Computed values

## (110) face of GaAs with no preadsorbed species, etch step (*As)2(*AsH)GaCl → the surface without it + GaCl(g) (GaCl leaving; once the site has reacted with 1 HCl), periodic slab with a lateral area of 1.35 nm²
HSE06-D3(BJ)//r2SCAN+rVV10 results
remark: its k-points omit Γ, so the gap may be too wide
calculated electronic gap of the starting thin slab model, counting surface states: 2.05 eV
highest occupied level of the slab relative to the vacuum level before reaction: -5.94 eV
vacuum-aligned LUMO level of the starting slab: -3.89 eV
calculated post-step slab gap (thin slab, incl. surface states, free of gaseous products): 1.75 eV
top of the slab's occupied states relative to vacuum at the end of the step, with any evolved gas removed: -5.64 eV
slab LUMO energy vs. vacuum after reaction, with any gas-phase product removed: -3.89 eV

## the gas-phase ligand exchange NiCp(NO) + Al(CH3)3 → Ni(CH3)(NO) + Al(CH3)2Cp
ωB97M-V//ωB97X-D3(BJ) results
remark: spin-contaminated
κ_Eckart (highest TS, 100 °C): 1
κ_Eckart (highest TS, 200 °C): 1
κ_Eckart (highest TS, 300 °C): 1
κ_Eckart (highest TS, 400 °C): 1

## monoclinic gallium oxide, (Fe_Ga + Sn_Ga) complex, minimum-energy configuration at every charge state
r2SCAN results
remark: the supercell may bias an open shell's anisotropy; not checked against measurements
lowest principal value of the force dipole tensor at defect charge q = 0 (positive when it dilates the crystal): 10.6 eV
second-largest principal component of the elastic dipole tensor for charge state 0 (positive if the defect expands the lattice): 11.4 eV
elastic dipole tensor, max. principal value (q = 0, > 0 for expansion): 15.2 eV

## cuprous oxide (#224), Mg_Cu defect, overall spin moment 1 μB when the defect charge is 0, 0 μB when it is -1, metastable arrangement when it is -1
HSE06 results
remark: it has rearranged away from the named sites; one charge would lose its carrier to a band; such barriers missed their lab check, and real ones can be far lower
classical electron capture barrier at charge 0 from the configuration coordinate diagram: 0.09 eV
Marcus barrier for electron capture in charge state 0: 0.09 eV

## fcc Ir Σ27 (1 -4 1)/(-11 -4 5) asymmetric grain boundary (θ = 35.4°) with interstitial C, position 3 in the MLIP stability order of 148 sites (most stable = 1), coverage of 1.06 solute atoms per nm²
PBEsol + Landauer transport results
remark: the same calculation in r2SCAN missed its lab check on pure metals' clean boundaries; the solute changed the boundary's structure
Δγ_GB (specific resistance change from the clean GB): 0.052 fΩ m²
AR: 0.662 fΩ m²
average reflection probability R for electrons incident from the (1 -4 1) grain: 58.0 %
average reflection probability R for electrons incident from the (-11 -4 5) grain: 57.2 %
area-normalised Landauer conductance, G/A: 0.8696 ×10¹⁵ S/m²

## MoP (P-6m2), dissolved Sn, rich limits set by the pure elements or spontaneous vacancies, ignoring other compounds
r2SCAN results
remark: not checked against measurements
equilibrium activation energy for diffusion by the interstitial mechanism, relative to its most stable site (Mo-rich limit): 9.01 eV
equilibrium activation energy for diffusion by the interstitial mechanism, relative to its most stable site (P-rich limit): 7.59 eV

## Si3H8 adsorbed on Si-terminated CoSi2(111) precovered with 3.4 acac per nm², 1.49 nm² cell, acac: acetylacetonate
r2SCAN+rVV10//rev-vdW-DF2 results
remark: the same calculation in rev-vdW-DF2 missed its lab check on clean surfaces; the layer has a lower arrangement that the search missed
E_ads (negative if bound): -0.34 eV

## bilayer of GaSe-type GaInSe2 (Se-In-Ga-Se from the bottom) on SnSe2 in AbC CbbC stacking, stacking written from the bottom layer up, anion sites capitalized, lattice mismatch fully accommodated by strain
HSE06-D3(BJ) on r2SCAN+rVV10 geometries results
remark: not checked against measurements; sensitive to the layer spacing, which this method didn't relax
energy relative to AbC AccA stacking: 125.65 meV per unit cell